DFT results

With WC, we obtain for orthorhombic TaNbNi intermetallic in No. 46 a density of states within about 0.2 eV of the Fermi level of 1.111 states/eV per atom.

With PET-MAD-S 1.6+D3(BJ) (machine-learned potential), we obtain for rhombohedral Ga3AlBP5 in No. 160 a bulk modulus of 94 GPa.

Calculations on monoclinic Ga4Al2N4SbP in No. 8 with PBEsol yield a longitudinal speed of sound in a polycrystal of 6.130 km/s, a transverse speed of sound in a polycrystal of 3.325 km/s and an elastic Debye temperature of 453.1 K.

With HSEsol+SOC, we obtain for rhombohedral Zr3Nb3Ir2 intermetallic in No. 155 (fixed Ti3Nb3Ir2 cell) a density of states within about 0.2 eV of the Fermi level of 0.520 states/eV per atom.